DFT results

Ba4Ga5 (P6_3/mmc) / DFT-r2SCAN / mean Ba Bader volume: 34.6 Å³ / mean Ga Bader volume: 27.3 Å³
K2NiF6 (Fm-3m) / r2SCAN+U / mean K Bader volume: 18.2 Å³ / mean Ni Bader volume: 6.0 Å³ / mean F Bader volume: 14.4 Å³
SrMn3O6 (Cc) / r2SCAN+U / mean Sr Bader volume: 17.8 Å³ / mean Mn Bader volume: 8.2 Å³ / mean O Bader volume: 13.3 Å³
AgPb(BF4)F2 (P1) / r2SCAN+rVV10 / mean Ag Bader volume: 19.6 Å³ / mean Pb Bader volume: 21.5 Å³ / mean B Bader volume: 1.0 Å³ / mean F Bader volume: 14.3 Å³
Cd5O4(OH)2 (P-3m1) / r2SCAN+rVV10 / mean Cd Bader volume: 13.8 Å³ / mean O Bader volume: 13.1 Å³ / mean H Bader volume: 2.4 Å³
Ra2Si5N8 (Pmn2_1) / DFT-r2SCAN / mean Ra Bader volume: 24.8 Å³ / mean Si Bader volume: 3.3 Å³ / mean N Bader volume: 15.9 Å³
C6H8N4 (Pna21) / r2SCAN+rVV10 / mean C Bader volume: 8.6 Å³ / mean H Bader volume: 3.7 Å³ / mean N Bader volume: 15.8 Å³
Ca5Ga2As6 (Pbam) / DFT-r2SCAN / mean Ca Bader volume: 14.1 Å³ / mean Ga Bader volume: 17.3 Å³ / mean As Bader volume: 34.3 Å³
RhZn2 (Cmcm) / DFT-r2SCAN / mean Rh Bader volume: 17.1 Å³ / mean Zn Bader volume: 11.6 Å³
MgMn5Br12 (C2/m) / r2SCAN+U+rVV10 / mean Mg Bader volume: 5.9 Å³ / mean Mn Bader volume: 12.1 Å³ / mean Br Bader volume: 34.7 Å³
GdTl (P4/mmm) / DFT-r2SCAN / mean Gd Bader volume: 21.3 Å³ / mean Tl Bader volume: 33.5 Å³
La8IrAs3Te4 (R-3m) / r2SCAN+rVV10 / mean La Bader volume: 23.6 Å³ / mean Ir Bader volume: 36.2 Å³ / mean As Bader volume: 35.7 Å³ / mean Te Bader volume: 42.8 Å³
SrTeO4 (P2/c) / DFT-r2SCAN / mean Sr Bader volume: 16.8 Å³ / mean Te Bader volume: 9.2 Å³ / mean O Bader volume: 15.4 Å³
SrCu3Al5 (Cmcm) / DFT-r2SCAN / mean Sr Bader volume: 19.9 Å³ / mean Cu Bader volume: 25.9 Å³ / mean Al Bader volume: 12.3 Å³
ErZnSn2 (P4/nmm) / DFT-r2SCAN / mean Er Bader volume: 17.2 Å³ / mean Zn Bader volume: 17.4 Å³ / mean Sn Bader volume: 28.1 Å³
CsCl-type LuCd / DFT-r2SCAN / mean Lu Bader volume: 17.7 Å³ / mean Cd Bader volume: 30.6 Å³
V-phase Mg2Cu6Al5 / DFT-r2SCAN / mean Mg Bader volume: 6.0 Å³ / mean Cu Bader volume: 19.9 Å³ / mean Al Bader volume: 10.5 Å³
Tl3Bi3TiSe8 (R-3m) / r2SCAN+rVV10 / mean Tl Bader volume: 30.8 Å³ / mean Bi Bader volume: 23.8 Å³ / mean Ti Bader volume: 10.3 Å³ / mean Se Bader volume: 32.5 Å³
Zr5In6 (Immm) / DFT-r2SCAN / mean Zr Bader volume: 18.6 Å³ / mean In Bader volume: 26.3 Å³
ZrRhSi (P-62m) / DFT-r2SCAN / mean Zr Bader volume: 13.4 Å³ / mean Rh Bader volume: 18.7 Å³ / mean Si Bader volume: 15.8 Å³
BaAuSbSe3 (P2_1/m) / r2SCAN+rVV10 / mean Ba Bader volume: 26.9 Å³ / mean Au Bader volume: 22.1 Å³ / mean Sb Bader volume: 21.4 Å³ / mean Se Bader volume: 31.6 Å³
ZrRuGa (P-62m) / DFT-r2SCAN / mean Zr Bader volume: 13.7 Å³ / mean Ru Bader volume: 21.0 Å³ / mean Ga Bader volume: 15.7 Å³
HfZr2Au (P4mm) / DFT-r2SCAN / mean Hf Bader volume: 19.9 Å³ / mean Zr Bader volume: 20.1 Å³ / mean Au Bader volume: 25.0 Å³
EuMn(CO3)2 (R-3) / r2SCAN+U / mean Eu Bader volume: 18.7 Å³ / mean Mn Bader volume: 10.0 Å³ / mean C Bader volume: 3.3 Å³ / mean O Bader volume: 14.3 Å³
RbAsIF3 (P-1) / DFT-r2SCAN / mean Rb Bader volume: 28.5 Å³ / mean As Bader volume: 15.9 Å³ / mean I Bader volume: 53.3 Å³ / mean F Bader volume: 16.1 Å³
KCuGaF6 (Pnma) / r2SCAN+U / mean K Bader volume: 20.7 Å³ / mean Cu Bader volume: 8.9 Å³ / mean Ga Bader volume: 6.4 Å³ / mean F Bader volume: 13.9 Å³
La3Ga2Si3 (Cmcm) / DFT-r2SCAN / mean La Bader volume: 24.1 Å³ / mean Ga Bader volume: 21.3 Å³ / mean Si Bader volume: 24.8 Å³
Ca6IrAu2 (P2_1/c) / DFT-r2SCAN / mean Ca Bader volume: 19.8 Å³ / mean Ir Bader volume: 45.2 Å³ / mean Au Bader volume: 53.8 Å³
PbZr3O8 (I-42m) / DFT-r2SCAN / mean Pb Bader volume: 13.2 Å³ / mean Zr Bader volume: 10.0 Å³ / mean O Bader volume: 12.2 Å³
HfAgZn2 (Cmcm) / DFT-r2SCAN / mean Hf Bader volume: 16.0 Å³ / mean Ag Bader volume: 20.1 Å³ / mean Zn Bader volume: 15.4 Å³
GeTe (Cmcm) / r2SCAN+rVV10 / mean Ge Bader volume: 21.8 Å³ / mean Te Bader volume: 33.5 Å³
Sr6Sb2AsP (P21/c) / r2SCAN+rVV10 / mean Sr Bader volume: 23.2 Å³ / mean Sb Bader volume: 67.2 Å³ / mean As Bader volume: 48.6 Å³ / mean P Bader volume: 45.3 Å³